Compound; Case; Method; Remark; Result
hydroxylated bixbyite Y2O3(111), with 3.1 bridging OH per nm²; reaction OH* + N2H4 → NHNH2* + H2O (surface group's replacement), 1.94 nm² supercell; rev-vdW-DF2//r²SCAN+rVV10; not checked against measurements; "E_ads before reaction (negative = bound) -1.19 eV; final-state energy with the by-product desorbed, referenced to the isolated reactants 0.35 eV; reaction energy at the best site found, after byproduct desorption and relative to the separated reactants 0.22 eV; energy change on going from infinitely separated reactants to surface-bound products, before any desorb -0.38 eV; desorption energy of the gaseous byproduct 0.73 eV"
hydroxylated (101) surface of α-cristobalite SiO2, 4.9 OH nm⁻², all single silanols; "reaction O-AlEt2* + OH → O-AlEt(OH)* + Et (ligand's substitution by a radical; following O-H* + AlEt3 → O-AlEt2* + C2H6; the grafted Al is bonded to one O and one OH of the surface), 1.63 nm² surface cell"; HSE06-D3(BJ)//r²SCAN+rVV10; "not checked against measurements; the surface has already gained unpaired spins"; reactant adsorption energy (negative if bound) -2.61 eV
bare Ta(110); reaction HfCl4 → HfCl3* + Cl* (dissociative adsorption), 1.23 nm² cell; r²SCAN+rVV10; not checked against measurements; "reactant adsorption energy (negative if bound) -3.18 eV; reaction energy relative to the separated reactants -3.66 eV"
amorphous Si3N4 slab bearing 4.3 NH2 and 4.3 NH per square nanometer of surface; etch step (*N)2(*NH)SiF + HCl(g) → (*N)2SiClF···*NH2 (HCl adding across the Si-N back bond (to *NH)), initial d(Si–F) = 1.61 Å and d(Si–N) = 1.70, 1.78, 1.82 Å at the reacting Si, cell area 1.16 nm²; r²SCAN+rVV10; "not checked against measurements; a proton is already shared or passed in the adsorbed state; one patch of a glass that a learned potential made; one site of one small amorphous model; the surface is metastable, as it has a lower form"; E_ads of the reactant (negative if bound) -1.14 eV
(111) surface of germanium with every outermost atom terminated by a single hydrogen atom; etch step (*Ge)GeCl3 + H2O(g) → *GeH + GeCl3(OH)(g) (H2O breaking the last Ge-Ge back bond), 1.25 nm² surface cell; rev-vdW-DF2//r²SCAN+rVV10; not checked against measurements; "E_ads of the reactant (negative if bound) -0.24 eV; ΣE(isolated products) − ΣE(isolated reactants) 0.84 eV; final-state energy relative to the separated reactants (products still adsorbed) 0.51 eV; desorption energy E_des of the volatile product 0.33 eV"
Si(100)-(2×1), with one H on each dimer atom; etch step (*Si)2(*SiH)Si• + COF2(g) → (*Si)2(*SiH)SiF + COF(g) (the dangling bond taking F from COF2), 1.18 nm² cell; HSE06-D3(BJ)//r²SCAN+rVV10; not checked against measurements; "E_ads of the reactant (negative if bound) -0.22 eV; ΣE(isolated products) − ΣE(isolated reactants) -0.36 eV; final-state energy relative to the separated reactants (products still adsorbed) -0.56 eV; desorption energy E_des of the volatile product 0.20 eV"
hydroxylated rutile-phase SnO2(110) bearing 4.7 terminal and 4.7 bridging OH groups per nm²; "reaction O-SnCl3* + H2O → O-SnCl2(OH)* + HCl (co-reactant's ligand exchange; following O-H* + SnCl4 → O-SnCl3* + HCl; the grafted Sn is bonded to one O and one OH of the surface), 1.29 nm² surface cell"; HSE06-D3(BJ)//r²SCAN+rVV10; "not checked against measurements; sensitive to the slab's thickness"; "reactant adsorption energy (negative if bound) -0.62 eV; energy change on going from the separated reactants to the separated products 0.61 eV; E(separated products, best site found) − E(separated reactants) 0.40 eV; reaction energy excluding product desorption (separated reactants to adsorbed products) 0.23 eV; desorption energy E_des (gaseous product) 0.39 eV"
3C-SiC(001)-2×1 with H on all other surface sites; reaction SiCl3CH3(g) → SiCl2CH3* + Cl* (dissociative adsorption) at the two atoms of one dimer (bare Si and bare Si), 1.52 nm² surface cell; rev-vdW-DF2//r²SCAN+rVV10; not checked against measurements; "reactant adsorption energy (negative if bound) -0.51 eV; reaction energy relative to the separated reactants -2.55 eV"